Simulation summary

Sr2Zn2BiSbF2 (space group P4mm) was studied in HSE06, where its enthalpy of formation equals -1.9 eV per atom. Rb2GaF5 (space group P4/mmm) was studied in r²SCAN, where its enthalpy of formation equals -3.1 eV per atom. Within r²SCAN, TiWHfN3 (space group P-3m1) is found to have an enthalpy of formation of -1.2 eV per atom. LaYO2BrI (space group Imm2) was studied in rVV10, where its enthalpy of formation equals -3.1 eV per atom. Within r²SCAN, Y2NiPtC (space group P4/mmm) is found to have an enthalpy of formation of -0.8 eV per atom. Fr4Br3I (space group Cmmm) was studied in GAM (remark: doubtful: it includes the strain energy of another functional's geometry), where its enthalpy of formation equals -1.7 eV per atom. Within MS-PBEl, C15 Pd2Sr is found to have an enthalpy of formation of -0.6 eV per atom. AlGa2NAs2 (space group Cm) was studied in HSE06 (remark: doubtful: it includes the strain energy of another functional's geometry), where its enthalpy of formation equals -0.4 eV per atom. Within PBEsol, Sn2GeSiO8 (space group Cmmm) is found to have an enthalpy of formation of -1.9 eV per atom. PbTl2Cl6 (space group P-3m1) was studied in r²SCAN, where its enthalpy of formation equals -1.0 eV per atom. Within HSE06, MgZnAl (space group F-43m) is found to have an enthalpy of formation of 0.0 eV per atom. Within LDA, Zr2SnPtSe8 (space group P3m1) (remark: doubtful: it includes the strain energy of another functional's geometry) is found to have an enthalpy of formation of -0.8 eV per atom. Within vdW-DF2, Cs2Rb2OBr2 (space group I4/mmm) is found to have an enthalpy of formation of -1.7 eV per atom. Au8Pd2CaSr (space group Imm2) was studied in PET-OMat-S (machine-learned potential), where its enthalpy of formation equals -0.5 eV per atom. Pb3MgS4 (space group C2/m) was studied in PBEsol, where its enthalpy of formation equals -0.8 eV per atom. Within PBEsol, CuIrSr2 (space group R3m) is found to have an enthalpy of formation of -0.1 eV per atom.